First-principles data

TASK on r2SCAN geometries run on CdTe:In (F-43m, N_In = 9.0×10²⁰ cm⁻³, 6.25% of Cd sites), periodic array of neutral dopants, at the undoped r2SCAN+rVV10 lattice, no spin-orbit coupling (remark: not checked against measurements; its carriers are neither clearly free nor bound) finished: calculated ε̄_s(maj) − EV of the in-gap In s level, majority spin = 1.81 eV, calculated majority-spin In s in-gap band minimum relative to the VBM = 1.69 eV, calculated top of the spin-majority In s states within the gap relative to the valence band maximum = 1.86 eV, occupancy of the majority-spin in-gap In s level = 99 %, In weight of the majority-spin In s gap level = 27 %